1. Ti (space group P63/mmc), Ta on Ti's site at the top of the slip by 1/3[-12-10] on (10-10): DFT (r2SCAN) (remark: this method probably overstates the magnetism) nearest-neighbour distance of Ta at the site closest to the fault plane 2.744 Å, distance between Ta and its closest neighboring atom, far from the fault 2.875 Å
2. Si (space group No. 227), interstitial Ta at the 90° Shockley partial, Burgers vector 1/6⟨112⟩, line along ⟨110⟩, glide plane (111), core structure: glide set, with the single-period reconstruction, one defect per 15.4 Å of line: DFT (r2SCAN) dNN(Ta), bulk, q = 0 2.45 Å, net charge on the tantalum atom from Löwdin population analysis, for the bulk defect with total charge 0 0.03 e, m_Hirshfeld(Ta) in the bulk, q = 0 0.33 μB, ΔV_rel (bulk, q = 0) 6.5 Å3